Q: What does ωB97M-V/SMD//B3LYP-D4 with 12 explicit outer waters and a learned potential's vibrations give for the aqueous conversion of [Co(C7H6N2)(OH)(H2O)3]⁺ (trigonal bipyramidal, quartet, ligand bound by 1 ring N, protonated at ring N) to [Co(C7H5N2)(H2O)5]⁺ (octahedral, quartet, ligand bound by 1 ring N) (balanced by liquid water; ligand, in any protonation state: benzimidazole) (remark: not checked against measurements; unsure by about 10 kJ/mol)?
A: The standard Gibbs energy change at 25 °C is 2.0 kJ/mol.

Q: What does rev-vdW-DF2 give for SiH3CH3 on Co/Si-terminated CoSi(100) with 8.5 preadsorbed Cl atoms/nm² (simulation cell of 1.17 nm² in the surface plane) (remark: the surface itself rearranges)?
A: The net Bader charge on the adsorbate is 0.01 e, the work function change on adsorption is 0.03 eV and the highest harmonic wavenumber of the adsorbate is 3029 cm-1.

Q: What does PBEsol ΔSCF on r2SCAN+rVV10 geometries give for an N atom (bonded to 2 C and Hf; one of 2 alike) of intact adsorbed Hf(NMe2)4 on bare GaAs(110) (coverage 0.74 per nm²) (remark: not checked against measurements)?
A: The core-level N 1s binding-energy shift (relative to N bonded to 2 C and Hf in gaseous Hf(NMe2)4) is 0.17 eV.

Q: What does HSE06 hybrid DFT give for a complex of a S atom occupying an O lattice site and a Mg atom occupying a Hf lattice site in monoclinic HfO2 [P2_1/c, monoclinic] (charge +1, spin 1/2, on the O site with 3 Hf at a mean 2.08 Å, about C1 symmetry, nucleus: O with 3 Hf at 2.06 to 2.16 Å, 2.57 Å from the atom with the most spin) (remark: this charge is never the stable one)?
A: The net p spin on the atom (in its PAW sphere) is 0.073 electrons.

Q: What does CCSD(T)//ωB97X-D3(BJ) give for e + SnCl3(O2CH) → SnCl2(O2CH)⁻ + Cl (gas-phase dissociative attachment, rearranged anion) (remark: not checked against measurements)?
A: The thermochemical threshold energy at 0 K is -0.46 eV.

Task: estimate the HSE06 hybrid DFT result for a Br atom occupying an O lattice site in HfZrO4 [P-1, triclinic] (ordered alloy, 2i site coordinated by 1 Hf, 2 Zr and 1 O, mean distance 2.20 Å) (remark: the host's gap may be too narrow; this method missed its lab check).
Answer: transition level above valence band (+3/+1) 1.02 eV and transition level below conduction band (+3/+1) 4.43 eV

Q: What does HSE06 hybrid DFT give for an O vacancy near the interface of nitrided SiO2 on 4H-SiC(11-20) (z = 4.6 Å into a-SiO2 (z = 0 at interface 1), bonding neighbors: 2 Si) (remark: one site in one model; this method missed its lab check)?
A: The isotropic Si-29 hyperfine coupling of the atom with the most spin (charge state +1) is -1167.7 MHz.

Q: What does r2SCAN meta-GGA give for an O atom (bonded to 3 In; 2.18 Å from the defect) at an O vacancy (charge +2; the missing O was bonded to 2 In, 1 Ga and 1 Zn; nearest metals In at 2.1 Å, Ga at 2.2 Å, In at 2.3 Å, Zn at 2.6 Å and In at 3.2 Å) in non-crystalline In–Ga–Zn oxide with [In]:[Ga]:[Zn] = 2:3:1 (remark: not checked against measurements; a learned potential made the glass; without the cell's charged background, about 0.2 eV higher per unit of positive charge; with the core hole its sign may differ)?
A: The initial-state O 1s binding-energy shift (relative to its element's mean in the defect-free film) is 0.27 eV and the initial-state O 1s binding-energy shift (relative to the same atom without the defect) is 0.18 eV.

Q: What does harmonic transition-state theory on r2SCAN+rVV10//rev-vdW-DF2 give for the reaction Si3H8* → SiH3SiH2* + SiH3* on Ni-terminated δ-Ni2Si(100) (axes b < a < c) precovered with 2.9 CH2CHCH2 per nm² (1.05 nm² cell) (remark: the same calculation in rev-vdW-DF2 missed its lab check on clean surfaces' barriers; the layer rearranges into a higher form than its reference, and a lower one may exist; an adsorbate has partly split)?
A: The log10 of the backward rate constant in s⁻¹ (300 °C, per site at unit coverages) is -0.7.

Task: estimate the r2SCAN meta-GGA result for an extra Rh atom in amorphous SiBCN with 8% H (charge +1, mean over cells' lowest sites) (remark: this method missed its lab check; the glass is a bond-switching model; the guest binds to a flaw of the glass in some cells; charge or spin leaves the guest in some cells; an electronic state is unsure).
Answer: distance from Rh to its nearest atom 1.98 Å

Task: estimate the rev-vdW-DF2//r2SCAN+rVV10 result for the reaction Cu* + Ga(CH3)3(g) → [1 Ga in Cu's place, with 2 CH3 adsorbed]* + Cu(CH3)(g) at a top Cu atom (originally bonded to 1 O) on Cu2O (111) surface, no adsorbates (lateral cell area of 1.24 nm²) (remark: not checked against measurements).
Answer: reaction energy of the conversion 0.09 eV

Task: estimate the PBEsol on HSE06 geometries result for a Nb atom occupying a Mg lattice site in MgO (charge +1, spin 1, about D4h symmetry, nucleus: O with 1 Nb at 2.11 Å and 5 Mg at 2.12 to 2.15 Å, 2.11 Å from the atom with the most spin, mean of 4 alike).
Answer: isotropic ¹⁷O hyperfine coupling a 1.05 MHz, axial ¹⁷O hyperfine coupling b (A∥ = a + 2b) -3.88 MHz, quadrupole coupling eQVzz/h of ¹⁷O 1.15 MHz and net spin on the atom (in its Voronoi cell) 0.064 electrons

Q: What does B3LYP-D4/C-PCM give for the wet-etch step in which H3PO4 in water breaks the Sn-O bond of the SnO2 cluster model Sn(OH)3-OSn(OH)3 (with 2 extra explicit water molecules and 1 M etchant, route where the new group first attaches to the metal) (remark: this method missed its lab check; rough, as its top isn't a saddle; the metal has fewer neighbors than in many solids, so may react far more easily than its film; the metal may hold too few waters; ωB97M-V's barriers on metals are below measured ones; forms with a further bridge, which can be much lower, were left out)?
A: The Gibbs energy rise at 25 °C (between the two points that set ωB97M-V's barrier) is 45.9 kJ/mol.

Q: What does RPBE on r2SCAN+rVV10 geometries give for (0001)-oriented wurtzite Al0.67Sc0.33N sandwiched between bottom W(110) and top Al(111) in short circuit (8 cation planes thick, ordered alloy with zigzag chains of the rarer cation, bcc W and fcc Al strained to fit the film, abrupt single-domain model, polarized away from the top interface) (remark: the same calculation in HSE06 missed its lab check; an electrode reconstructed)?
A: The electron barrier (interface that the polarization points away from) is 0.88 eV, the electron barrier (interface that the polarization points toward) is 1.33 eV, the hole barrier (interface that the polarization points away from) is 2.19 eV and the hole barrier (interface that the polarization points toward) is 1.74 eV.

Q: What does DD-PBE0 on r2SCAN+rVV10 geometries give for perovskite BaTiO3 with 1 La and 1 K for Ba per 8 formula units (most stable ordering identified (Cm), optimized at zero stress) (remark: not checked against measurements)?
A: The calculated band gap is 3.73 eV.

Q: What does PBEsol on r2SCAN+rVV10 geometries give for ferroelectric orthorhombic (Pca2_1) Hf0.5Zr0.5O2(001) sandwiched between short-circuited Si-terminated CoSi2(001) electrodes (single-domain ordered alloy with 12 cation layers, abrupt contacts to fluorite-type CoSi2 strained to the film's lattice, zero of polarization at cubic fluorite) (remark: the same calculation in r2SCAN+rVV10 missed its lab check; the electrode is strained by up to 5.1%; includes any change in the interface's bonding)?
A: The change in the electron barrier on polarization switching (pointing away from the electrode minus toward it) is -0.03 eV.

Task: estimate the r2SCAN meta-GGA result for a Ga atom (bonded to 4 O; 3.33 Å from the defect) at interstitial H (charge -1; as H on metal; nearest metals Ga at 1.5 Å, Ga at 3.3 Å, Zn at 3.3 Å, Ga at 3.3 Å and Ga at 3.4 Å) in amorphous oxide of Ga and Zn in the atomic ratio 2:1 (remark: such values missed their lab check; a learned potential made the glass; usually not the lowest form at this charge; includes a lasting rearrangement of the glass).
Answer: quadrupole coupling C_Q of ⁷¹Ga 8.0 MHz and field-gradient asymmetry η 0.67

Q: What does rev-vdW-DF2 give for bromine replacing one molybdenum atom 4.6 Å below the tetragonal MoSi2(110) surface terminated by molybdenum and silicon (Br does not stay on-site when relaxed) (remark: this method missed its lab check on pure metals)?
A: The substitution energy (Br taken from gaseous HBr minus ½ H2, Mo returned to solid Mo) is 6.97 eV.

Q: What does harmonic transition-state theory on optB88-vdW//rev-vdW-DF2 give for (CH3)3CNH2* → CH3C(CH2)(CH3)NH2* + H* on Rh(111) with 2.5 Me-amd per nm² (1.57 nm² cell, Me-amd: N,N'-dimethylacetamidinate) (remark: the same calculation in rev-vdW-DF2 missed its lab check on clean surfaces' barriers; may be too fast, as any rise to the separated fragments isn't counted)?
A: The log10 of the forward rate constant in s⁻¹ (200 °C) is 5.0, the log10 of the forward rate constant in s⁻¹ (300 °C) is 6.3 and the log10 of the forward rate constant in s⁻¹ (400 °C) is 7.2.

Q: What does PBE0-D3(BJ) on r2SCAN+rVV10 geometries give for the reaction Si-C + H2S → Si-SH + H-C of one molecule with one Si-C bond in H-free amorphous silicon oxycarbide with 9 at.% C (Si42C10O64 model) (one site selected for low TS energy, d(Si–C) = 1.94 Å, attacked Si with 3 O and 1 C neighbors, leaving C with 4 Si, ∠Si–C–Si = 106°, 110°, 114° from the attacked bond) (remark: the same calculation in r2SCAN+rVV10 missed its lab check on reaction energies; the glass is a bond-switching model)?
A: The reaction energy (from the free gas and the empty glass, negative if favourable) is -0.43 eV.

Task: estimate the HSE06 hybrid DFT result for Ge on P's site in zinc-blende InP [F-43m] (charge 0, spin 1/2, about C1 symmetry, nucleus: P with 4 In at 2.55 to 2.57 Å, 4.25 Å from the atom with the most spin) (remark: sensitive to the k-mesh; the isotropic part lacks core polarization).
Answer: principal ³¹P hyperfine value (smallest in size) -2.10 MHz, principal ³¹P hyperfine value (middle in size) -4.43 MHz and principal ³¹P hyperfine value (largest in size) 50.0 MHz

Q: What does HSE06 on r2SCAN geometries give for an O atom (bonded to 2 In and 2 Ga; 3.22 Å from the defect) at an O vacancy holding one H (charge +1; as H on metal; the missing O was bonded to 2 In and 1 Ga; nearest metals Ga at 1.9 Å, In at 2.3 Å, In at 2.6 Å, In at 3.2 Å and In at 3.4 Å) in amorphous oxide of In and Ga in the atomic ratio 2:1 (remark: such values missed their lab check; a learned potential made the glass)?
A: The quadrupole coupling C_Q of ¹⁷O is -2.32 MHz.

Q: What does r2SCAN+rVV10 give for the band of the symmetric Ge-H stretch of GeH3 bonded to Ge (one mode per cell) at the reacting site after the step Ge2H6(g) → Ge2H5* + H* (at the two atoms of one dimer (bare Si and bare Si)) on otherwise H-covered Si(001)-2×1 (2.4 nm² cell) (remark: not checked against measurements; the product may have lower forms)?
A: The infrared intensity (per cell, field normal to the surface) is 7.5 km/mol.

Q: What does transition-state theory on r2SCAN+rVV10 with PBEsol's prefactor give for a homoepitaxial Pd adatom at a close-packed step on Pd(100) (remark: this method missed its lab check on barriers; the slab's magnetism may be an artefact)?
A: The rate per path of descending the step by a hop (25 °C) is 1e-07 s⁻¹, the rate per path of descending the step by a hop (100 °C) is 0.00084 s⁻¹, the rate per path of descending the step by a hop (250 °C) is 24 s⁻¹ and the rate per path of descending the step by a hop (400 °C) is 7200 s⁻¹.